Calculated properties

hybrid DFT (HSE06) predicts that Ti(i) in 2H-tungsten(IV) selenide in P63/mmc has a nearest-neighbour Ti–Se distance, charge state +2 of 2.60 Å, a nearest-neighbour Ti–Se distance, charge state +1 of 2.60 Å and a nearest-neighbour Ti–Se distance, charge state 0 of 2.59 Å.
hybrid DFT (HSE06) predicts that Ti(Mo) in 2H-molybdenum(IV) selenide has a nearest-neighbour Ti–Se distance, charge state 0 of 2.52 Å and a displacement of Ti from the lattice site in charge state 0 of 0.02 Å.
r2SCAN+rVV10 gives Ti(As) in arsenic(III) selenide in C2/m (4i Wyckoff site, 6 Se neighbours, mean distance 2.68 Å) (remark: this charge state isn't settled) a nearest-neighbour Ti–Se distance, charge state +1 of 2.47 Å, a displacement of Ti from the lattice site in charge state +1 of 0.06 Å, a nearest-neighbour Ti–Se distance, charge state -1 of 2.43 Å and a displacement of Ti from the lattice site in charge state -1 of 0.17 Å.